Computed values

GeReO4 in I41md, #109 by r2SCAN -> maximal altermagnetic spin-splitting energy 0.79 eV, average altermagnetic spin splitting 0.151 eV, stabilization energy of the best altermagnetic state over the best non-altermagnetic state 77.0 meV per magnetic atom
sodium nickel oxide in I-42d, #122 by r²SCAN+U -> maximal altermagnetic spin-splitting energy 0.30 eV, stabilization energy of the best altermagnetic state over the best non-altermagnetic state 72.4 meV per magnetic atom
Ni2PO4F in I41/amd, #141 by r²SCAN+U -> maximal altermagnetic spin-splitting energy 0.37 eV, average altermagnetic spin splitting 0.089 eV, stabilization energy of the best altermagnetic state over the best non-altermagnetic state 2.9 meV per magnetic atom
MoNi2O5 in I41/amd, #141 by r²SCAN+U -> maximal altermagnetic spin-splitting energy 0.17 eV, stabilization energy of the best altermagnetic state over the best non-altermagnetic state 9.3 meV per magnetic atom
manganese(II) chloride in P42/mnm, #136 by r²SCAN+U+rVV10 -> maximal altermagnetic spin-splitting energy 0.66 eV, average altermagnetic spin splitting 0.117 eV, stabilization energy of the best altermagnetic state over the best non-altermagnetic state 15.1 meV per magnetic atom
Mn2Cu2SiTe5 in C2, #5 by r2SCAN -> maximal altermagnetic spin-splitting energy 0.29 eV, average altermagnetic spin splitting 0.031 eV, stabilization energy of the best altermagnetic state over the best non-altermagnetic state 2.7 meV per magnetic atom
Fe2VO5 in Cc by r²SCAN+U -> maximal altermagnetic spin-splitting energy 0.19 eV, average altermagnetic spin splitting 0.026 eV, stabilization energy of the best altermagnetic state over the best non-altermagnetic state 29.1 meV per magnetic atom
CoI2 in Pnnm by r²SCAN+U+rVV10 -> maximal altermagnetic spin-splitting energy 0.34 eV, average altermagnetic spin splitting 0.070 eV, stabilization energy of the best altermagnetic state over the best non-altermagnetic state 7.9 meV per magnetic atom